{"formula": "Al3Co3Si4", "sg": "Im-3m, #229", "xc": "PBE", "calculated density [g/cm^3]": 4.61, "decomposition energy (negative if stable) [meV/atom]": -10, "E_coh [eV/atom]": 4.81, "electronic density of states at the Fermi level N(EF) [per eV per atom]": 0.31}